compound, system, functional, remark, initial-state O 1s core-level binding energy shift relative to the O average in the defect-free film [eV], "initial-state contribution to the O 1s binding energy shift, referenced to the same atom with no defect present [eV]"
low-density a-InGaZnO4 (ρ = 4.75 g/cm³), "O atom (bonded to 2 In and 1 Zn; 2.90 Å from the defect) at an O vacancy holding one H (charge +1; as H on metal; the missing O was bonded to 2 In, 1 Ga and 1 Zn; nearest metals Zn at 2.1 Å, Ga at 2.2 Å, In at 2.6 Å, In at 2.7 Å and Ga at 3.3 Å)", r²SCAN, "not checked against measurements; a learned potential made the glass; without the cell's charged background, about 0.2 eV higher per unit of positive charge; with the core hole its sign may differ", -0.23, 0.35